Computed values

Calculations on the product complex of the gas-phase ligand exchange Pt(CH3)2(cod) + Al(C2H5)3 → Pt(C2H5)(CH3)(cod) + Al(C2H5)2(CH3) (singlet; cod: 1,5-cyclooctadiene) with r2SCAN-D4//ωB97X-D3(BJ) (remark: not checked against measurements) yield a ΔH(298 K) relative to separated reactants of -57.2 kJ/mol.
With r2SCAN-D4//ωB97X-D3(BJ), we obtain for the reactant complex of the gas-phase protolysis WOF4 + CH3CH2OH → WO(CH3CH2O)F3 + HF (singlet) (remark: not checked against measurements) a ΔH(298 K) relative to separated reactants of -87.6 kJ/mol.
With PBE0-D3(BJ)//ωB97X-D3(BJ), we obtain for the product complex of the gas-phase ligand exchange Ti(N(CH3)2)4 + AlI3 → Ti(N(CH3)2)3I + Al(N(CH3)2)I2 (spin-zero state) (remark: not checked against measurements) a ΔH(298 K) relative to separated reactants of -216.0 kJ/mol.
Calculations on the product complex of the gas-phase abstraction Ni(tmeda)Cl2 + Cl → Ni(CH3N(CH3)CH2CHN(CH3)CH3)Cl2 + HCl (doublet; tmeda: tetramethylethylenediamine) with ωB97M-V//ωB97X-D3(BJ) (remark: not checked against measurements; spin-contaminated) yield a ΔH(298 K) relative to separated reactants of -90.8 kJ/mol.
With PBE0-D3(BJ)//ωB97X-D3(BJ), we obtain for the reactant complex (RC) for the ligand-exchange reaction RhHCl₂ + SiH₄ → RhH₂Cl + SiH₃Cl in the gas phase (triplet spin state) (remark: not checked against measurements) a ΔH(298 K) relative to separated reactants of -37.3 kJ/mol.
Calculations on the reactant-side complex along the gas-phase abstraction path from Al(C₂H₅)₃ + CF₃ to Al(CH₃CH)(C₂H₅)₂ + CHF₃ (spin doublet) with r2SCAN-D4//ωB97X-D3(BJ) (remark: not checked against measurements) yield a ΔH(298 K) relative to separated reactants of -84.0 kJ/mol.
With r2SCAN-D4//ωB97X-D3(BJ), we obtain for the prereaction complex for gas-phase formation of ScBrCl₂ and HBr from ScBr₂Cl and HCl by protonolysis (spin-zero state) (remark: not checked against measurements) a ΔH(298 K) relative to separated reactants of -60.1 kJ/mol.
With PW6B95-D3(BJ)//ωB97X-D3(BJ), we obtain for the product adduct in the gas-phase ligand-exchange reaction of TiHBr₃ with AlH₃ to give TiH₂Br₂ and AlH₂Br (spin-zero state) (remark: not checked against measurements) a ΔH(298 K) relative to separated reactants of -116.2 kJ/mol.
With PW6B95-D3(BJ)//ωB97X-D3(BJ), we obtain for the pre-reaction complex of the gas-phase protolysis Al(CH₃)₂Cl + (CH₃)₂NNH₂ → Al(CH₃N(CH₃)NH)(CH₃)Cl + CH₄ (spin-zero state) (remark: not checked against measurements) a ΔH(298 K) relative to separated reactants of -128.7 kJ/mol.
Calculations on the reactant complex of the gas-phase abstraction Ru(CH2CHCHCH2)(PhEt) + F → Ru(cyclo[C(CHCH3)CHCHCHCHCH])(CH2CHCHCH2) + HF (doublet; PhEt: ethylbenzene) with PW6B95-D3(BJ)//ωB97X-D3(BJ) (remark: not checked against measurements) yield a ΔH(298 K) relative to separated reactants of -240.1 kJ/mol.
Calculations on the product complex of the gas-phase ligand exchange MoCl5 + In(CH3)3 → Mo(CH3)Cl4 + In(CH3)2Cl (doublet) with r2SCAN-D4//ωB97X-D3(BJ) (remark: not checked against measurements) yield a ΔH(298 K) relative to separated reactants of -147.0 kJ/mol.
With PW6B95-D3(BJ)//ωB97X-D3(BJ), we obtain for the reactant complex of the gas-phase abstraction Rh(C2H4)2(acac) + Br → Rh(CH3C(O)CHC(CH2)O)(C2H4)2 + HBr (doublet; acac: acetylacetonate) (remark: not checked against measurements) a ΔH(298 K) relative to separated reactants of -135.5 kJ/mol.
Calculations on the reactant complex (RC) for the ligand-exchange reaction HfH₃I + SiH₄ → HfH₄ + SiH₃I in the gas phase (spin-zero state) with PBE0-D3(BJ)//ωB97X-D3(BJ) (remark: not checked against measurements) yield a ΔH(298 K) relative to separated reactants of -39.6 kJ/mol.
With ωB97M-V//ωB97X-D3(BJ), we obtain for the reactant complex (RC) for the abstraction Al(C₂H₅)₃(g) + Br(g) → Al(CH₃CH)(C₂H₅)₂(g) + HBr(g) (spin doublet) (remark: not checked against measurements) a ΔH(298 K) relative to separated reactants of -165.6 kJ/mol.
Calculations on the pre-reaction complex of the gas-phase protolysis TaBr₅ + CH₃CH(CH₃)OH → Ta(CH₃CH(CH₃)O)Br₄ + HBr (spin-zero state) with PBE0-D3(BJ)//ωB97X-D3(BJ) (remark: not checked against measurements) yield a ΔH(298 K) relative to separated reactants of -89.2 kJ/mol.
With PBE0-D3(BJ)//ωB97X-D3(BJ), we obtain for the YCl₃···SiHCl₃ precursor complex on the gas-phase silylation pathway to Y(SiCl₃)Cl₂ + HCl (spin-zero state) (remark: not checked against measurements) a ΔH(298 K) relative to separated reactants of -57.7 kJ/mol.
Calculations on the reactant complex of the gas-phase ligand exchange Ti(CH3)2Cp2 + AlCl3 → Ti(CH3)Cp2Cl + Al(CH3)Cl2 (spin-zero state) with ωB97M-V//ωB97X-D3(BJ) (remark: not checked against measurements) yield a ΔH(298 K) relative to separated reactants of -92.0 kJ/mol.
Calculations on the entrance-channel complex of the gas-phase CuI + H₂O → CuH(OH)I oxidative addition (spin-zero state) with r2SCAN-D4//ωB97X-D3(BJ) (remark: not checked against measurements) yield a ΔH(298 K) relative to separated reactants of -111.6 kJ/mol.
With ωB97M-V//ωB97X-D3(BJ), we obtain for the product-side complex along the gas-phase abstraction path from WF₆ + GeH₃ to WF₅ + GeH₃F (spin doublet) (remark: not checked against measurements; strong spin-orbit coupling is left out) a ΔH(298 K) relative to separated reactants of -129.8 kJ/mol.
With ωB97M-V//ωB97X-D3(BJ), we obtain for the reactant complex of the gas-phase reaction Ru(dmpd)2 + Si(OH)(NH2)3 → Ru(OSi(NH2)3)(dmpd) + Hdmpd (singlet; second reactant: a molecular model of a silanol on nitride; surface modeled: silicon nitride; Hdmpd: 2,4-dimethyl-1,3-pentadiene, dmpd: 2,4-dimethylpentadienyl) (remark: not checked against measurements) a ΔH(298 K) relative to separated reactants of -23.7 kJ/mol.
With r2SCAN-D4//ωB97X-D3(BJ), we obtain for the reactant complex of the gas-phase oxidative addition Rh(C2H4)(acac) + CH3OH → RhH(C2H4)(CH3O)(acac) (singlet; acac: acetylacetonate) (remark: not checked against measurements) a ΔH(298 K) relative to separated reactants of -107.3 kJ/mol.
Calculations on the product complex of the gas-phase protolysis RhF6 + CH3C(O)OH → Rh(CH3C(O)O)F5 + HF (quartet) with PBE0-D3(BJ)//ωB97X-D3(BJ) (remark: not checked against measurements) yield a ΔH(298 K) relative to separated reactants of -110.2 kJ/mol.
With ωB97M-V//ωB97X-D3(BJ) (ωB97X-V for some structures), we obtain for the reactant complex of the gas-phase abstraction Ru(C6H6)(chd) + O → Ru(cyclo[CH2CHCHCHCHCH])(C6H6) + OH (triplet; chd: 1,3-cyclohexadiene) (remark: not checked against measurements) a ΔH(298 K) relative to separated reactants of -193.0 kJ/mol.
With r2SCAN-D4//ωB97X-D3(BJ), we obtain for the pre-reaction complex of the gas-phase ligand exchange RhCl₃ + SiH₃N(CH₃)₂ → Rh(N(CH₃)₂)Cl₂ + SiH₃Cl (spin-zero state) (remark: not checked against measurements; a ground state's spin is unsure) a ΔH(298 K) relative to separated reactants of -183.9 kJ/mol.
Calculations on the prereaction complex for gas-phase formation of BBr(OCH₃)₂ and HBr from BBr₂OCH₃ and CH₃OH by protonolysis (spin-zero state) with PBE0-D3(BJ)//ωB97X-D3(BJ) (remark: not checked against measurements) yield a ΔH(298 K) relative to separated reactants of -31.3 kJ/mol.
Calculations on the product adduct in the gas-phase ligand-exchange reaction of Nb(CH₃)Cl₄ with Al(CH₃)₃ to give Nb(CH₃)₂Cl₃ and Al(CH₃)₂Cl (spin-zero state) with r2SCAN-D4//ωB97X-D3(BJ) (remark: not checked against measurements) yield a ΔH(298 K) relative to separated reactants of -98.7 kJ/mol.
Calculations on the reactant complex of the gas-phase abstraction Sn(N(CH3)2)4 + CH3 → Sn(CH3NCH2)(N(CH3)2)3 + CH4 (doublet) with r2SCAN-D4//ωB97X-D3(BJ) (remark: not checked against measurements) yield a ΔH(298 K) relative to separated reactants of -5.7 kJ/mol.
With PBE0-D3(BJ)//ωB97X-D3(BJ), we obtain for an intermediate of the proton-transfer (protolysis) reaction Ta(NH₂)Br₄ + NH₃ → Ta(NH₂)₂Br₃ + HBr in the gas phase (total spin 0, its only reacting bonds being the reactant-side H-N and the product-side Ta-N) (remark: not checked against measurements) a ΔH(298 K) relative to separated reactants of 4.9 kJ/mol.
Calculations on the product adduct in the gas-phase ligand-exchange reaction of SiHCl₂CH₃ with Al(CH₃)₃ to give SiHCl(CH₃)₂ and Al(CH₃)₂Cl (spin-zero state) with r2SCAN-D4//ωB97X-D3(BJ) (remark: not checked against measurements) yield a ΔH(298 K) relative to separated reactants of -125.1 kJ/mol.
Calculations on an intermediate of the gas-phase ligand exchange Ti(N(CH3)2)2Cl2 + Al(CH3)3 → Ti(N(CH3)2)2(CH3)Cl + Al(CH3)2Cl (S = 0, new bonds formed and old bonds not yet broken) with PBE0-D3(BJ)//ωB97X-D3(BJ) (remark: not checked against measurements) yield a ΔH(298 K) relative to separated reactants of -28.3 kJ/mol.
With PW6B95-D3(BJ)//ωB97X-D3(BJ), we obtain for the product adduct in the gas-phase ligand-exchange reaction of ReF₆ with AlH(CH₃)₂ to give ReHF₅ and Al(CH₃)₂F (spin doublet) (remark: not checked against measurements; strong spin-orbit coupling is left out) a ΔH(298 K) relative to separated reactants of -231.1 kJ/mol.
With PW6B95-D3(BJ)//ωB97X-D3(BJ), we obtain for the reactant complex of the gas-phase abstraction W((CH3)3CN)2(N(CH3)2)2 + CH3 → W((CH3)3CN)2(CH3NCH2)(N(CH3)2) + CH4 (spin doublet) (remark: not checked against measurements) a ΔH(298 K) relative to separated reactants of -10.6 kJ/mol.